Computed values

According to HSE12, Pt_Ru in filled skutterudite LaRu4As12 (1 of 8 replaced) has a density of states within about 0.4 eV of the Fermi energy of 0.046 states/eV per atom.
According to r2SCAN, Ca substituting for Y in 2H-YCuO2 [P63/mmc] (1 in 8) has a unit-cell parameter a of 3.527 Å, a c lattice constant of 11.39 Å, an average distance from the impurity site to the 6 nearest atoms of 2.357 Å and an atomic volume change ΔΩ/Ω_0 of 0.146 %.
At the v2-sregTM level, a (100) slab of SrRuSb2 [P4/nmm, No. 129] (10.9 Å thick film) shows a density of states within about 0.2 eV of the Fermi energy of 0.767 states/eV per atom.
At the r2SCAN level, a (11-20) slab of La3ZnN [R-3c, No. 167] (3.5 Å thick film) shows a vacuum work function of 2.60 eV.
According to GAM, SrMn2Sb2 [P-3m1] has a calculated widest gap in the density of states around E_F of 0.352 eV and a calculated energy separation between the highest filled and lowest empty states of 0.352 eV.
At the HISS level, a (100) slab of SrAg4Ge2 [Cmmm, No. 65] (6.6 Å thick film) shows a calculated bandgap energy of 0.00 eV.
At the LDA level, NaSr2O6I [Fm-3m, No. 225] shows a formation energy of -2.23 eV atom⁻¹.
At the r2SCAN level, ZnGa2SiAs4 [I-42m, No. 121] shows a formation energy of -0.37 eV atom⁻¹.
At the PBEsol level, Fe4IrAl5 [P4/mmm, No. 123] shows a net spin moment of 0.25 μB/atom.
At the HSE06 level, Au3Cu4InSn8 [P3m1] shows a density of states within about 0.4 eV of the Fermi energy of 0.344 states/eV per atom.
At the rev-vdW-DF2 level, V_Pd^0 (3-fold site) in Sr3Pd4Bi2Sb2 [P-3m1, No. 164] (cell size N_atoms = 44) shows a density of states within about 0.4 eV of the Fermi energy of 0.351 states/eV per atom.
At the LDA level, RbBrF6 [R-3m] shows a calculated direct band gap of 4.164 eV.
At the PBEsol level, V_Rh^0 (next to 3 Ga and 5 Sc) in Sc2Rh3Ga [P-3m1, No. 164] (cell size N_atoms = 36) shows a density of states within about 0.4 eV of the Fermi energy of 0.354 states/eV per atom.
According to HSE12, C_O (site 3 of 3) in Ru2O5 [C2/c, No. 15] (1 of 20 replaced) has a density of states within about 0.4 eV of the Fermi energy of 0.163 states/eV per atom.
At the r2SCAN level, a (001) slab of NiVO4 [C2/m, No. 12] (6.0 Å thick film) shows a surface energy γ of 0.44 J/m^2.
According to HSE06, Be_Co in L12 CoPt3 (1 of 8 replaced) (remark: doubtful) has a net spin magnetization integrated over the cell of 22.52 μB.